Task: estimate the r2SCAN meta-GGA result for VCo4Ga3 [I4/mmm].
Answer: a-axis length 4.036 Å, unit-cell parameter c 11.45 Å, D_calc 8.832 g/cc and average distance from each atom to its closest neighbor 2.463 Å

Task: estimate the r2SCAN meta-GGA result for ScIn₃S₆ [R3̄, rhombohedral] (-1% biaxial strain in the (10-10) plane).
Answer: ΔE vs. the undeformed cell 1.758 meV per atom and half-trace of the in-plane stress tensor (compression negative) -1.230 GPa

Q: What does PET-MAD-S 1.6 (machine-learned potential) give for CdHgZn2S4 [I-42m] (+2% uniaxial strain along [001])?
A: The atomic volume is 22.5 A^3/atom.

Q: What does PBEsol+DMFT give for Co9ZnGa2 [P4/mmm]?
A: The calculated energy band gap is 0.00 eV.

Q: What does EAM (force field) give for MoW6Al [P4/mmm]?
A: The Voigt–Reuss–Hill shear modulus is 119.7 GPa, the Hill-averaged Young's modulus is 309.9 GPa, the c11 is 415.4 GPa, the c12 is 166.7 GPa, the c13 is 174.0 GPa and the c33 is 399.3 GPa.

Q: What does r2SCAN meta-GGA give for Ca₂FeMoO₆ [P4/mmm, tetragonal] (on the lattice of Sr2FeMoO6) (remark: doubtful)?
A: The calculated energy band gap is 0.00 eV.

Q: What does HSE06 hybrid DFT give for Cs₃MoO₃H₃ [R3, rhombohedral] (+2% uniaxial strain along [1-100]) (remark: doubtful: the cells may differ in a second way, such as a distortion that only some of them made, so their differences needn't come from the stated change)?
A: The calculated Eg^dir is 4.131 eV.

Q: What does N12-SX give for PbSnTe₂ [P4/mmm, tetragonal]?
A: The calculated energy band gap is 0.39 eV.